optB88-vdW run on BiInMg2 (P4/mmm, No. 123) finished: density of states within about 0.4 eV of the Fermi level = 0.372 states/eV per atom
PET-OMat-S (machine-learned potential) run on AuLa2 (R-3m, No. 166) finished: lowest optical phonon at the zone centre (negative if imaginary) = 76.76 cm⁻¹
MACE-MPA-0 (machine-learned potential) run on PdAu2Zn (I-4m2), on the lattice of NiAu2Zn (remark: without LO-TO splitting) finished: highest zone-center phonon = 184 cm⁻¹
r2SCAN meta-GGA run on Cd4Hg2STe5 (P3m1), +1% biaxial strain in the (0001) plane finished: energy relative to the unstrained cell = 1.338 meV/atom, mean in-plane stress, positive in tension = 0.665 GPa
GGA-PBEsol run on Ta3W6NbMo2 (Immm) finished: bulk modulus = 277 GPa
HISS run on AsBaIrO6 (P312, No. 149) finished: electron effective mass = 2.51 electron masses
HSE06 hybrid DFT run on Fe2RuZn3 (P4/mmm) (remark: doubtful: the cell isn't fully relaxed) finished: density of states within about 0.2 eV of the Fermi level = 0.323 states/eV per atom, spin polarisation near the Fermi level = -29.21 %, largest spin moment on one atom = 3.243 μB
GGA-PBEsol run on AgLaMgY (P4mm, No. 99) finished: lowest optical phonon at the zone centre (negative if imaginary) = 78.95 cm⁻¹, resistivity from phonons at 300 K (in the basal plane) = 55.51 μΩ cm, resistivity from phonons at 300 K (along c) = 62.33 μΩ cm, electron-phonon coupling constant λ = 0.357, electrons' mean free path at 300 K = 4.284 nm
GGA-PBEsol run on ordered Sc0.5In0.5N (P3m1, No. 156), at 12 GPa finished: lowest optical phonon at the zone centre (negative if imaginary) = 167.2 cm⁻¹, mean lattice thermal conductivity at 300 K = 41.71 W/(m K), lattice thermal conductivity across the c axis at 300 K = 36.65 W/(m K), lattice thermal conductivity along the c axis at 300 K = 51.84 W/(m K), mean lattice thermal conductivity at 300 K with a single isotope of each element = 41.80 W/(m K)
GGA-PBEsol run on ScHfAu4 (P4/mmm) finished: volume = 17.9 Å³ per atom
GGA-PBEsol run on SnTeTi (P4/nmm, No. 129) finished: volume = 21.7 Å³ per atom
r2SCAN meta-GGA run on ordered Cs0.25Rb1.75Te (Pm, No. 6) finished: mean electronic relative permittivity = 3.663, long-wavelength refractive index (mean over directions) = 1.914